compound  symmetry  system  experimental value  theory  remark  result
Al1 Ge1 Mn3 Y1  #187  -  -  r2SCAN  -  shear modulus 64 GPa; Young's modulus 151 GPa
Sc4Si3  P21/c  -  -  r2SCAN  -  density 3.28 g/cm³; energy above competing phases 35 meV/atom; cohesive energy 5.10 eV/atom; states at Fermi level 0.79 per eV per atom
Cr2 Cu2 Li2 Mg1 O8 Zn1  #10  -  -  r²SCAN+U  -  formation energy -1.93 eV per atom
I1 O12 Sb1 Te2  #2  -  -  r²SCAN+rVV10  -  volume 11.4 Å³ per atom
Br2 Mo2 O1  #12  -  -  r²SCAN+U+rVV10  -  net magnetic moment 0.00 μB per atom
Hf2 N4 Ti1  #13  -  -  r2SCAN  -  volume 12.4 Å³ per atom
La1 O6 V3  #14  -  -  r²SCAN+U  -  largest atomic moment 1.52 μB; lead of parallel spins over the best other order -10 meV per magnetic atom
Al1 As5 Ga4  #160  -  Al0.2Ga0.8As (alloy, F-43m): band gap 1.76 eV (film, low temperature, -400 mV bias, photocurrent onset)  HSE06  -  calculated band gap 1.51 eV
(11-20)-oriented Al1 C2 Fe6 Zn1 surface  #166  -  -  r2SCAN  -  surface energy 2.31 J/m²
Zn4Ge4SbAs7  F-43m  (110) surface  -  r2SCAN  -  work function 4.91 eV
O5 Sr2 Te1  #15  -  -  r2SCAN  -  density 5.59 g/cm³; energy above competing phases 20 meV/atom; cohesive energy 4.82 eV/atom
Ca1 In2  #227  -  -  r2SCAN  -  formation energy -0.47 eV per atom
Al2 Fe1 Rh1  #129  -  -  r2SCAN  the magnetic order is undecided  net magnetic moment 0.59 μB per atom
Cu1 V1  #67  -  -  r2SCAN  -  net magnetic moment 0.00 μB per atom
La4 N7 Ni1 Ti2  #71  -  -  r2SCAN  -  bulk modulus 136 GPa
Rb3S2F  R-3c  -  -  GW (G0W0@HSE06)  -  calculated band gap 4.75 eV